First-principles data

crystal	space group	system	theory	result
monoclinic Zn2Si2As3P	C2	-	DFT-PBEsol	shear modulus (VRH average) 46.84 GPa; Hill-averaged Young's modulus 117.4 GPa; ΔE_mix vs. I-42d ZnSiP2 and I-42d ZnSiAs2 3.557 meV per atom; Poisson's ratio (Voigt–Reuss–Hill average) 0.254; longitudinal sound velocity vl (polycrystalline) 5.649 km/s; transverse elastic wave velocity in the polycrystal 3.246 km/s
rhombohedral ZnGa4As4S (11-20) surface	R3m	7.9 Å thick film	DFT (r2SCAN)	calculated band gap 1.48 eV
trigonal Sr3Ga3Ge2TaO14	P321	Al replacing Ge (AlGe), 1 of 4 replaced	DFT-PBEsol	ΔE_sub -0.42 eV
hexagonal Co7P4 (cobalt phosphide)	P-6m2	neutral P vacancy (VP) (8-fold site), 33-atom supercell	DFT-PBEsol	DOS within ~0.4 eV of EF 0.921 states/eV per atom; near-EF spin polarization -27.68 %; net μ_spin per cell 7.713 μ_B; highest spin moment of any atom 1.663 μ_B
orthorhombic Zr2TiPt2NiGe3	Imm2	-	DFT (r2SCAN)	reciprocal of the direction-averaged inverse hole effective mass 0.496 m0; ΔE_mix vs. Imm2 Ti3Pt2NiGe3 and Imm2 Zr3Pt2NiGe3 14.56 meV per atom
tetragonal In2AlAsSb2 (100) surface	I-4m2	6.6 Å thick film	PET-MAD-S 1.6 (machine-learned potential)	surface energy 0.58 J/m^2
monoclinic MgZnSi2O6 (001) surface	C2/c	9.9 Å thick film	r2SCAN+D3(BJ)	IP 6.75 eV
AgCu2BiF8	I422	neutral F vacancy, 24-atom cell	hybrid DFT (HSE06)	calculated E_gap (HOMO-LUMO) 1.450 eV; net μ_spin per cell 3 μ_B; highest spin moment of any atom 0.827 μ_B